{"compound": "initially clean m-HfO2(-111) carrying 6.9 added HBr per nm²", "system": "recoil ejection of HBr from the surface, 1.31 nm² cell at 0 K, HBr (no covalent bonds to the surface, Br highest) kicked as a whole along the outward normal", "method": "r2SCAN", "remark": "on a coarse k-mesh that may miss the band edges", "calculated band gap of the slab (before the kick) [eV]": 3.65}
{"compound": "hydroxylated α-Al2O3(0001), with 15.3 bridging OH per nm², then modified (added HCl: 0.7 per nm²)", "system": "recoil ejection of Cl from the surface, kick along the outward normal to the Cl atom, which has no covalent bonds to the surface and is outermost, 1.37 nm² cell at 0 K", "method": "r2SCAN", "remark": "on a coarse k-mesh that may miss the band edges", "calculated band gap of the slab (before the kick) [eV]": 5.44}